Si–O scission in Si(OH)$_{3}$-OH by NH$_{3}$(aq), 3 further explicit waters, etchant at 1 mol/L, associative path
functional: ωB97M-V/SMD//B3LYP-D4
remark: this method missed its lab check; in ωB97M-V/SMD it lies below a neighboring minimum, so is no barrier from that side
Gibbs energy of the second transition state relative to the separated reactants (2 H transfers, 25 °C): 105.8 kJ/mol
Gibbs energy of the third transition state relative to the separated reactants (Si-O breaks and H transfer, 25 °C): 109.0 kJ/mol

polar orthorhombic (Pca21) ZrO$_{2}$ with Ba on 3.12% of the cation sites and compensating vacancies on 1.56% of the O sites, (111) film at +2% biaxial strain, one quasi-random Zr31BaO63 cell, uniform polarization reversal with the polar and spacer layers swapping roles
functional: HSE06 on r2SCAN+rVV10 geometries
remark: not checked against measurements
switching barrier: 36.2 meV per formula unit

wurtzite GaN with Ca on 8.33% of the cation sites and Zr on 8.33% of the cation sites, (0001) film at -2% biaxial strain, one quasi-random Ga40Ca4Zr4N48 cell
functional: r²SCAN
remark: the same calculation in r2SCAN+rVV10 missed its lab check
optical permittivity perpendicular to c: 5.62
optical permittivity along c: 5.90

the reaction Rh(acac)3* → Rh(CH3C(O)CHC(CH2)O)(acac)2* + H* on Rh(111) precovered with 2.5 CH3 per nm², 1.57 nm² cell, acac: acetylacetonate
functional: harmonic transition-state theory on rev-vdW-DF2
remark: this method missed its lab check on clean surfaces' barriers; the search may have missed a lower arrangement of the layer; any barrier to entering the layer is left out; may be too fast, as any rise to the separated fragments isn't counted
log10 of the reaction probability per collision from the gas (300 °C, if the layer doesn't block it): 0.0

dissociation of adsorbed CH$_{2}$OH into adsorbed CH$_{2}$ and OH on the Si-terminated Mo$_{5}$Si$_{3}$(110) surface
functional: harmonic transition-state theory on r2SCAN+rVV10//rev-vdW-DF2
remark: the same calculation in rev-vdW-DF2 missed its lab check on barriers
log10 of the forward rate constant in s⁻¹ (200 °C): 8.9
log10 of the forward rate constant in s⁻¹ (300 °C): 9.6
log10 of the forward rate constant in s⁻¹ (400 °C): 10.1
log10 of the backward rate constant in s⁻¹ (300 °C, per site at unit coverages): -3.2

isolated neutral S–Tl atom pair, lowest electronic state found, relative to the separate atoms
functional: scalar-relativistic PBE0
remark: not checked against measurements; lacks spin-orbit coupling, which matters here
interaction energy (1 Å apart): 146.9 eV
interaction energy (1.1 Å apart): 94.40 eV
interaction energy (1.2 Å apart): 61.35 eV
interaction energy (1.3 Å apart): 39.73 eV
interaction energy (1.4 Å apart): 25.23 eV
interaction energy (1.5 Å apart): 15.40 eV

polar orthorhombic Hf$_{0.5}$Zr$_{0.5}$O$_{2}$ whose cation sites are 6.25% Y and 3.12% Ti, with 1.56% of the O sites vacant to compensate, stress-free, one quasi-random Zr15Hf14Y2TiO63 cell
functional: r²SCAN
remark: not checked against measurements
Hill bulk modulus: 202 GPa
Hill shear modulus: 100 GPa

gaseous MoF3Cl, name: chlorotrifluoromolybdenum
functional: PBE0-D3(BJ)//ωB97X-D3(BJ)
remark: not checked against measurements
vertical ionization energy: 9.69 eV
adiabatic ionization energy: 9.29 eV
vertical electron affinity: 1.07 eV
adiabatic electron affinity: 2.37 eV
anion vertical detachment energy: 3.91 eV

single W atom on suspended 1H-MoS$_{2}$ monolayer with a nearest opposite-face pair of S vacancies at 6% biaxial tension
functional: rev-vdW-DF2 on r2SCAN+rVV10 geometries
remark: the same calculation in r2SCAN+rVV10 missed its lab check
binding energy (at its deepest site, against the free atom, positive if bound): 7.35 eV
energy relative to the free atom (at the transition state for passing through): -6.30 eV
energy relative to an adatom on the pristine sheet (at its deepest site): -1.28 eV
energy relative to an adatom on the pristine sheet (at the transition state for passing through): -0.23 eV

beta-Si$_{3}$N$_{4}$, Mg$_{Si}$-V$_{N}$ associate, charge 0, spin 1/2, on the N site with 3 Si at a mean 1.73 Å, about Cs symmetry, nucleus: Si with 3 N at 1.69 Å, 3.42 Å from the atom with the most spin
functional: r2SCAN on HSE06 geometries
remark: this charge is never the stable one; the isotropic part lacks core polarization
isotropic ²⁹Si hyperfine coupling a: -150 MHz
axial ²⁹Si hyperfine coupling b (A∥ = a + 2b): -19.1 MHz

rutile TiO2 with 1 Sc for Ti and 1 F for O in 8 formula units, lowest arrangement found, stress-free, space group Imm2
functional: r2SCAN+rVV10
remark: not checked against measurements
share of O in the valence band edge: 0.97
share of Ti in the conduction band edge: 0.93
share of O in the conduction band edge: 0.06

the gas-phase dissociative ionization e⁻ + TeBr4 → TeBr3⁺ + Br + 2 e⁻
functional: B2GP-PLYP-D3(BJ)//ωB97X-D3(BJ)
remark: not checked against measurements
thermochemical threshold energy at 0 K: 9.38 eV

electron-attachment-induced cleavage of vapor-phase PCl$_{3}$ into neutral PCl$_{2}$ and the atomic chlorine anion
functional: r2SCAN-D4//ωB97X-D3(BJ)
remark: not checked against measurements
thermochemical threshold energy at 0 K: -0.34 eV

SiH$_{4}$* dissociation into SiH$_{3}$* and H* on the Si-terminated (112) surface of tetragonal MoSi$_{2}$ with 7.3 preadsorbed O atoms per nm², 1.24 nm² cell
functional: r2SCAN+rVV10//rev-vdW-DF2
remark: the same calculation in rev-vdW-DF2 missed its lab check on clean surfaces' barriers; the layer has a lower arrangement that the search missed; the surface itself rearranges; counts from the reactant's rearranged layer; may include a further rebuilding of the surface; it binds differently on the clean surface
energy of the transition state less that on the clean surface, both relative to the gas: 0.33 eV

single Cu adatom on the Co_0.75Pb_0.25 top layer of Co(0001)
functional: transition-state theory on RPBE
remark: not checked against measurements; the added element's arrangement is assumed
rate per path of hopping in the easiest direction (25 °C): 32000 s⁻¹
rate per path of hopping in the easiest direction (100 °C): 1.2e+06 s⁻¹
rate per path of hopping in the easiest direction (250 °C): 7.4e+07 s⁻¹
rate per path of hopping in the easiest direction (400 °C): 7.3e+08 s⁻¹

zincblende SiC, point defect Gd$_{C}$, charge +3, Gd relaxed off the site, no free-carrier scattering, 1e20 defects/cm³
functional: PBEsol (partly with r2SCAN force constants) + T-matrix and Boltzmann transport
remark: the same calculation in r2SCAN missed its lab check on dopants that give free carriers; from a small supercell, whose images affect the defect strongly
mean phonon-defect scattering rate from the mass change alone (2 THz): 3.1 ns⁻¹
mean phonon-defect scattering rate from the mass change alone (3 THz): 36 ns⁻¹
mean phonon-defect scattering rate from the mass change alone (4 THz): 490 ns⁻¹
mean phonon-defect scattering rate from the mass change alone (6 THz): 140 ns⁻¹
mean phonon-defect scattering rate from the mass change alone (8 THz): 69 ns⁻¹
mean phonon-defect scattering rate from the mass change alone (12 THz): 92 ns⁻¹

MoO(OH)Cl$_{2}$ + H → MoOCl$_{2}$ + H$_{2}$O reaction with all species adsorbed on Mo(110)
functional: optB88-vdW//rev-vdW-DF2
remark: the same calculation in rev-vdW-DF2 missed its lab check; the saddle is only one stage's, and another may be higher; DFT didn't follow the whole path; further bonds break past the saddle
activation barrier from the separately adsorbed reactants: 1.44 eV

C [Fd$\bar{3}$m, No. 227], under a constant hydrostatic tension of 2 GPa
functional: RPBE
lattice constant a: 3.594 Å
expt.: C (diamond, Fd-3m) at ambient pressure: a = 3.56 Å

Al-doped, O-deficient anatase TiO$_{2}$ (2 Al_Ti + 1 V_O in 8 f.u.), lowest arrangement found, (101) film at -2% biaxial strain, space group P-1
functional: r2SCAN+rVV10
remark: not checked against measurements; the anatase cell is partly reconstructed; functionals give different space groups; for one orientation of the dopants
strain energy relative to the stress-free cell: 12.6 meV per formula unit
mean in-plane stress (positive if tensile): 0.6 GPa

CaZrO$_{3}$ with the perovskite structure, (001) film at +2% biaxial strain, space group P21/m, pseudocubic axes a ≤ b
functional: r2SCAN+rVV10
remark: not checked against measurements
lattice constant a: 4.079 Å
lattice constant b: 4.079 Å
lattice constant c: 3.954 Å
volume per formula unit: 65.76 Å³
mean bond angle at the anions that join octahedra: 145.7 degrees
largest deviation of a cell angle from 90°: 2.0 degrees

Cu4 cluster adsorbed on monolayer MoS$_{2}$, lowest form found, unreacted with the surface
functional: HSE06+D3(BJ)//r2SCAN+rVV10
remark: the same calculation in r2SCAN+rVV10 missed its lab check
binding energy per atom against isolated adatoms (positive if bound): 0.60 eV
binding energy per atom against free atoms (positive if bound): 2.06 eV
energy to split into adsorbed clusters of 2 and 2 atoms: 1.48 eV

non-crystalline InGaZnO$_{4}$, Ga atom (bonded to 4 O; 3.34 Å from the defect) at an O vacancy holding one H (charge +1; as H on metal; the missing O was bonded to 1 In, 1 Ga and 2 Zn; nearest metals Ga at 1.9 Å, Zn at 2.3 Å, Zn at 2.4 Å, In at 2.5 Å and Zn at 3.2 Å)
functional: r²SCAN
remark: such values missed their lab check; a learned potential made the glass
quadrupole coupling C_Q of ⁷¹Ga: 6.8 MHz
field-gradient asymmetry η: 0.60

M-phase (P21/c) ZrO$_{2}$ ($\bar{1}$11) film with 5 layers of metal ions and vacuum on both sides, with 1 NH3 taken up on each face per 44 Å² cell
functional: one-shot HSE06 on r2SCAN+rVV10 orbitals and geometries
remark: not checked against measurements; sensitive to the arrangement of H
change in ionisation energy from the bare film (from the bulk band edge, mean of both faces): -1.48 eV

bare C54 TiSi$_{2}$(001) surface, reaction RuCpEt(CO)2 → C9H9O2Ru* + H* (by C-H scission; RuCpEt(CO)2 = dicarbonyl(cyclopentadienyl)(ethyl)ruthenium), 1.57 nm² cell
functional: r2SCAN+rVV10
remark: this method missed its lab check on barriers; includes a rearrangement of the surface; the adsorbed molecule has a nearly broken bond; the slab has a lower form
activation barrier (from the adsorbed state): 0.85 eV

HfBe$_{5}$ [P6/mmm, No. 191], r2SCAN structure
functional: r2SCAN + Boltzmann transport with a constant relaxation time
remark: this method missed its lab check on Hall coefficients for a constant mean free path
ordinary weak-field Hall coefficient at 295 K (negative if electron-like) (field along a): 6.55 ×10⁻¹⁰ m³/C
ordinary weak-field Hall coefficient at 295 K (negative if electron-like) (field along c): 9.48 ×10⁻¹⁰ m³/C
ordinary weak-field Hall coefficient at 295 K (negative if electron-like) (averaged over directions): 7.53 ×10⁻¹⁰ m³/C

oxygen vacancy in amorphous In–Ga–Zn–O (In:Ga:Zn = 1:3:2), 168-atom sample no. 5
functional: DD-PBE0
remark: a learned potential made the glass; not checked against measurements
long-range migration barrier from the deepest site (charge +2): 1.65 eV

W [Im$\bar{3}$m, No. 229], hydrogen atoms inserted at random interstitial positions, 3.0 per 100 lattice sites
functional: PBEsol
root-mean-square displacement of the atoms from their lattice sites: 0.03 Å
largest principal strain against the perfect crystal at equal volume (in any cell, uncertain by up to 2 points): 0.1 %
mean number of W neighbors of an interstitial: 4

tetragonal PbTiO$_{3}$, point defect W$_{Pb}$
functional: DD-RSH-CAM
zero phonon line (electron capture at charge +3): 1.95 eV
relaxation energy (electron capture at charge +3): 1.44 eV
mean phonon energy (electron capture at charge +3): 39 meV
classical barrier to nonradiative capture (electron capture at charge +3): 0.04 eV

gaseous Al(N(CH3)2)2Br
functional: PBE0-D3(BJ)
Al-Br distance (centre to ligand): 2.26 Å
Al-N distance (centre to ligand): 1.766 Å
intrinsic atomic orbital charge on the central Al: 1.07 e
Bader charge on the central Al: 2.39 e

capture of a free electron by vapor-phase RhCl(CO)$_{2}$ with dissociation to RhCl(CO)⁻ + CO
functional: B2GP-PLYP-D3(BJ)//ωB97X-D3(BJ)
remark: not checked against measurements
thermochemical threshold energy at 0 K: -0.97 eV

gas-phase dissociative ionization e⁻ + Mo(iPr)F5 → Mo(iPr)F4⁺ (as loosely held pieces) + F + 2 e⁻
functional: ωB97M-V//ωB97X-D3(BJ)
remark: not checked against measurements; a ground state's spin is unsure; DFT may falsely share the charge between the ion's pieces
thermochemical threshold energy at 0 K: 11.75 eV

gas-phase dissociative electron attachment e⁻ + HfCpMe2 → HfMe2 + Cp⁻
functional: CCSD(T)//ωB97X-D3(BJ)
remark: not checked against measurements; the spin-orbit correction may lower a closed shell slightly too much
thermochemical threshold energy at 0 K: 2.57 eV